rev-vdW-DF2 run on CoSi2(111) surface reaction SiIN(C(CH3)(NCH(CH3)2))(CH(CH3)2) → iPr-amd + SiI (Si termination, all species adsorbed), iPr-amd: N,N'-diisopropylacetamidinate finished: transition-state N–Si bond length for the bond being broken = 2.43 Å, magnitude of the imaginary vibrational wavenumber at the saddle point, slab kept rigid = 106 cm-1, net QTAIM charge on the adsorbate in the transition state = -0.66 e, ΔZPE‡ (forward) = -0.05 eV
B2GP-PLYP-D3(BJ)//ωB97X-D3(BJ) run on gaseous YI, name: yttrium monoiodide (remark: not checked against measurements) finished: first vertical ionization energy = 6.34 eV, adiabatic ionization energy (AIE) = 6.36 eV
r²SCAN+rVV10 run on clean amorphous HfO2 surface, etch step *Hf + *OH + HF(g) → *Hf-F + H2O(g) (HF turning OH into H2O; once the site has reacted with 1 HF), 1.19 nm² cell (remark: one patch of a glass that a learned potential made) finished: q_TS(O) of the reacting atom (Bader) = -1.34 e, q_TS(F) of the reacting atom (Bader) = -0.75 e, q_TS(H) of the reacting atom (Bader) = 0.69 e
r²SCAN+rVV10 run on clean MgO(100), reaction Mg* + Ga(CH3)3(g) → [1 Ga in Mg's place, with 1 CH3 adsorbed]* + Mg(CH3)2(g) at a top Mg atom (originally bonded to 5 O), 1.41 nm² cell (remark: not checked against measurements) finished: reaction energy of the conversion = 2.81 eV
r²SCAN with HSE06 band edges run on Si2ON2 in Cmc21, As on Si's site, in the growth that favours it most, with chemical potentials relative to the elements of 0 eV for As and -1.69 eV for Si (remark: the defect may not keep this charge in a larger cell; an unsure finite-size correction; not checked against measurements) finished: formation energy E_f of the defect with charge -5 for a Fermi level at the top of the valence band = 33.39 eV
r²SCAN+rVV10 run on tetragonal (P42/nmc) Hf0.5Zr0.5O2 with Al on 3.12% of the cation sites, Sc on 3.12% of the cation sites and compensating vacancies on 1.56% of the O sites, stress-free, one quasi-random Hf15Zr15AlScO63 cell (remark: not checked against measurements; the tetragonal cell is distorted, and is tetragonal only on average) finished: average high-frequency dielectric constant ε_∞ = 4.84
r²SCAN with semicore states run on InGaZnO4 (amorphous, low density, 5.53 g/cm³), O atom (bonded to 1 In, 1 Ga and 1 Zn at 1.83 to 2.14 Å), defect-free, quenched sample 8 (remark: such values missed their lab check; a learned potential made the glass) finished: nuclear quadrupole coupling constant C_Q of ¹⁷O = 5.33 MHz
DFT-PBEsol run on polar orthorhombic (Pca21) Hf0.5Zr0.5O2 with Se on 3.12% of the anion sites, stress-free, one quasi-random Hf16Zr16O62Se2 cell, single domain, axis 1 the long one and 3 along the polarization as counted from fluorite (remark: not checked against measurements) finished: second-order elastic constant C11 = 352 GPa, second-order elastic constant C22 = 331 GPa, second-order elastic constant C33 = 328 GPa, second-order elastic constant C23 = 122 GPa, second-order elastic constant C13 = 111 GPa, second-order elastic constant C12 = 165 GPa
rev-vdW-DF2 run on Ni(CH3CH(CH3)NCHCHNC(CH3)CH3)(ads) on NiSi(111) terminated by a mixed Ni/Si layer finished: Bader charge on the adsorbate (net) = -1.92 e, ΔWF on adsorption, 1.54 nm² per adsorbate = -0.96 eV, ω_max of the adsorbate (harmonic) = 3098 cm-1
transition-state theory on rev-vdW-DF2//r²SCAN+rVV10 run on amorphous Si3N4, surface groups: 4.3 NH2/nm² + 4.3 NH/nm², reaction N-H* + Hf(NMe2)4 → N-Hf(NMe2)3* + HNMe2 (Hf(NMe2)4 = tetrakis(dimethylamido)hafnium) at a full inhibitor layer of 1,2,4-triazole (bound by triazole + NH2* → C2H2N3* + NH3; 3.4 per nm²), 1.16 nm² cell, gas at 10 Pa (remark: not checked against measurements; its edge-sharing tetrahedra may be unusually reactive; no saddle was found; one patch of a glass that a learned potential made; the products lie above the transition state; the slab has a lower form; with estimated vibrations) finished: base-10 logarithm of the per-site net rate in s⁻¹ at 150 °C, assuming no competing reactions = -13.1, base-10 logarithm of the per-site net rate in s⁻¹ at 250 °C, assuming no competing reactions = -11.8, base-10 logarithm of the per-site net rate in s⁻¹ at 350 °C, assuming no competing reactions = -10.9
rev-vdW-DF2//r²SCAN+rVV10 run on hydroxylated α-cristobalite SiO2(101) with 4.9 single silanols per nm², etch step (*CH2)(*O)2SiF + H(g) → (*O)2SiF• + *CH3 (H• breaking the Si-C back bond, from the C side; CH2 in place of one of the site's O neighbours), 1.63 nm² cell (remark: r2SCAN+rVV10 missed its lab check on barriers; semilocal DFT tends to lower or remove radicals' barriers) finished: E_a from the adsorbed state = 1.08 eV, transition-state energy vs. reactants at infinite separation = 1.02 eV, overall energy barrier (largest energy rise from any state to any later state) = 1.08 eV
ωB97M-V//ωB97X-D3(BJ) run on gaseous Mo(C4H6), name: (butadiene)molybdenum (remark: not checked against measurements; a ground state's spin is unsure) finished: first vertical ionization energy = 5.99 eV, adiabatic ionization energy (AIE) = 5.70 eV, vertical electron affinity (VEA) = 0.51 eV, adiabatic electron affinity E_ea = 0.61 eV, VDE of the anion = 0.76 eV
ωB97M-V/SMD//B3LYP-D4 run on reaction of F⁻ with the Ge(GeH3)2F–H cluster model of Ge that breaks the Ge–H bond in water, 3 further explicit waters, etchant at 1 mol/L, associative path (remark: this method missed its lab check; ωB97M-V's barriers for Ge and SiGe are far above those from measured etch rates) finished: gas-phase ΔE_el part of the activation Gibbs energy at 25 °C = 45.1 kJ mol⁻¹, continuum solvation term of the activation Gibbs energy ΔG‡ at 25 °C = 55.3 kJ mol⁻¹, zero-point vibrational energy (ZPVE) contribution to the Gibbs energy of activation at 25 °C = -0.6 kJ mol⁻¹, thermal enthalpy contribution to ΔG‡ at 25 °C = -2.7 kJ mol⁻¹, contribution of the entropy of activation to ΔG‡ at 25 °C (−TΔS‡) = 62.4 kJ mol⁻¹
RPBE + a wind-force scattering model run on Ag in Fm-3m, jump of one solute Ir atom into a neighboring Ag vacancy, 2.9 Å jump with fractional vector 0, 0.5, 0.5 (remark: the same calculation in r2SCAN missed its lab check) finished: wind effective valence times resistivity, K, with the current parallel to the atomic jump (negative sign for a wind force along the electron flow) = -556 μΩ cm
DFT-r2SCAN run on monoclinic Hf0.25Zr0.75O2 (P21/c) missing 3.12% of its O atoms, with the resulting vacancies uncompensated, stress-free, one quasi-random Zr24Hf8O62 cell (remark: not checked against measurements) finished: relative energy with respect to the ferroelectric Pca2_1 phase = -45.5 meV per formula unit
r²SCAN+rVV10 run on ferroelectric Pca2_1 Hf0.5Zr0.5O2(001) film sandwiched between N-terminated VN(111) electrodes under short-circuit conditions, 8 cation planes thick, ordered alloy, rock-salt VN strained to fit the film, abrupt single-domain model, polarization counted from cubic fluorite, at the interface that the polarization points toward (remark: not checked against measurements; an electrode reconstructed; the film reconstructed here) finished: Hf(film)–V(electrode) contacts per unit interface area = 11.4 per nm², shortest distance from a film hafnium atom to an electrode vanadium atom = 2.96 Å, avg. contact length, film Hf to electrode V = 3.38 Å